1. C15 HoIr2: rev-vdW-DF2 energy of formation -0.8 eV/atom
2. Ag8SnSe6 [Pmn21]: LDA (remark: it relaxed far from the starting structure) energy of formation -0.1 eV/atom; vs experiment: formation enthalpy -320.4 kJ/mol (298 K, EMF)
3. Mo2S3 [P21/m]: HSE06 energy of formation -0.8 eV/atom; vs experiment: formation enthalpy -427 kJ/mol (298 K)
4. K3Cr2P3S12 [P21/c]: HSEsol (remark: it relaxed far from the starting structure) energy of formation -0.9 eV/atom
5. half-Heusler LaPdBi: RPBE energy of formation -1.0 eV/atom
6. K2Ce(PO4)2 [I41/amd]: BLYP energy of formation -2.6 eV/atom
7. L12 Fe3Pt: BLYP energy of formation -0.1 eV/atom
8. olivine-type Mg2GeSe4: AM05 energy of formation -0.8 eV/atom
9. FeSi-type RuGe: HSE06 energy of formation -0.5 eV/atom
10. RhSn2 [I4/mcm]: optB88-vdW energy of formation -0.4 eV/atom
11. tetragonal Na3PS4 [P-421c]: rVV10 energy of formation -0.9 eV/atom
12. orpiment (As2S3): RPBE energy of formation -0.1 eV/atom; vs experiment: formation enthalpy -91.6 kJ/mol (orpiment, 298.15 K)